magnesium cyanamide (MgCN₂) (space group Pnma) | r2SCAN+rVV10 | magnetization M 0.00 μB/atom
Cr₅Ge (space group P3̄m1) | r2SCAN | magnetization M 0.00 μB/atom